1. InGaZnO$_4$ in the amorphous state, O atom (bonded to 2 In, 1 Ga and 1 Zn; 2.55 Å from the defect) at interstitial H (charge +1; as a hydroxyl; nearest metals Zn at 2.2 Å, In at 2.6 Å, Ga at 2.7 Å, In at 2.8 Å and Ga at 2.9 Å): LAK on r2SCAN geometries (remark: such values missed their lab check; a learned potential made the glass) electric quadrupole coupling constant C_Q of the O-17 nucleus -3.19 MHz
2. amorphous In-Ga-Zn oxide (In:Ga:Zn = 2:1:1), O atom (bonded to 3 In and 1 Ga; 3.13 Å from the defect) at an O vacancy (charge 0; the missing O was bonded to 2 In and 1 Ga; nearest metals Ga at 1.6 Å, In at 1.7 Å, In at 2.2 Å, Zn at 3.8 Å and In at 3.9 Å): HSE06 on r2SCAN geometries (remark: such values missed their lab check; a learned potential made the glass) electric quadrupole coupling constant C_Q of the O-17 nucleus -2.26 MHz
3. a-In–Ga–Zn–O with cation ratio In:Ga:Zn = 1:3:2, O atom (bonded to 4 Zn; 3.80 Å from the defect) at interstitial H (charge +1; as a hydroxyl; nearest metals Ga at 2.5 Å, Zn at 2.6 Å, Zn at 2.6 Å, Zn at 2.7 Å and Zn at 2.7 Å): DFT-r2SCAN (remark: such values missed their lab check; a learned potential made the glass) electric quadrupole coupling constant C_Q of the O-17 nucleus -1.99 MHz, η (EFG) 0.53
4. a-In–Ga–Zn–O with cation ratio In:Ga:Zn = 4:2:3, O atom (bonded to 3 In and 1 Zn at 2.01 to 2.33 Å), defect-free, quenched sample 1: LAK on r2SCAN geometries (remark: such values missed their lab check; a learned potential made the glass) electric quadrupole coupling constant C_Q of the O-17 nucleus 2.38 MHz
5. In$_2$O$_3$ in the amorphous state, O atom (bonded to 3 In; 3.09 Å from the defect) at an O vacancy (charge 0; the missing O was bonded to 3 In; nearest metals In at 1.9 Å, In at 2.4 Å, In at 3.1 Å, In at 3.7 Å and In at 3.8 Å): LAK on r2SCAN geometries (remark: such values missed their lab check; a learned potential made the glass; the structure isn't a minimum in HSE06; it may ionize in a larger cell; includes a lasting rearrangement of the glass) electric quadrupole coupling constant C_Q of the O-17 nucleus -4.30 MHz
6. Ga$_2$O$_3$ in the amorphous state, O atom (bonded to 3 Ga; 2.84 Å from the defect) at interstitial H (charge -1; as a hydroxyl; nearest metals Ga at 2.2 Å, Ga at 2.7 Å, Ga at 3.0 Å, Ga at 3.2 Å and Ga at 3.3 Å): DFT-r2SCAN (remark: such values missed their lab check; a learned potential made the glass; metals trap two of the electrons, and in HSE06 such forms are almost never as stable as charge +1; includes a lasting rearrangement of the glass) electric quadrupole coupling constant C_Q of the O-17 nucleus 5.98 MHz, η (EFG) 0.27
7. a-In–Ga–Zn–O with cation ratio In:Ga:Zn = 2:2:1, O atom (bonded to 2 In and 1 Ga at 1.80 to 2.10 Å), defect-free, quenched sample 2: r2SCAN with semicore states (remark: such values missed their lab check; a learned potential made the glass) electric quadrupole coupling constant C_Q of the O-17 nucleus 5.21 MHz
8. amorphous In-Ga oxide (In:Ga = 1:1), O atom (bonded to 2 In at 2.00 to 2.04 Å), defect-free, quenched sample 4: r2SCAN with semicore states (remark: such values missed their lab check; a learned potential made the glass) electric quadrupole coupling constant C_Q of the O-17 nucleus 5.79 MHz